First-principles data

| crystal | space group | theory | theoretical density [g/cc] | signed distance to the hull of all other phases (positive above) [meV per atom] | energy of cohesion [eV per atom] | electronic DOS g(EF) [per eV per atom] |
|---|---|---|---|---|---|---|
| Co2FeAl | No. 225 | r2SCAN | 7.36 | -8 | 4.82 | 0.23 |